crystal, method, nearest Re neighbor distance at the minimum-energy binding site [Å], "adsorption height at the most stable site, measured from the clean surface's topmost atom [Å]", Bader charge at the lowest-energy site [e], Hirshfeld spin moment (absolute value) of the adsorbed atom at its global-minimum adsorption site [μ_B], E(hcp) − E(fcc) [eV]
single Pd adatom on the Re(0001) surface, r2SCAN+rVV10, 2.58, 2.03, -0.32, 0.00, -0.330